Se replacing O (SeO) in monoclinic ZrO2 in P2_1/c (net charge +2, at the O lattice position having 3 Zr atoms 2.05 to 2.16 Å away) was studied in r2SCAN (remark: such values missed their lab check, which had only other elements), where its initial-state ΔBE(Zr 3d) vs. defect-free crystal (single atom at r = 2.3 Å from defect center) equals 0.26 eV, its initial-state ΔBE(Zr 3d) vs. defect-free crystal (single atom at r = 2.4 Å from defect center) equals 0.36 eV, its initial-state ΔBE(Zr 3d) vs. defect-free crystal (single atom at r = 2.6 Å from defect center) equals 0.58 eV, its initial-state ΔBE(Zr 3d) vs. defect-free crystal (single atom at r = 3.2 Å from defect center) equals 0.35 eV and its initial-state ΔBE(Zr 3d) vs. defect-free crystal (single atom at r = 3.9 Å from defect center) equals 0.52 eV.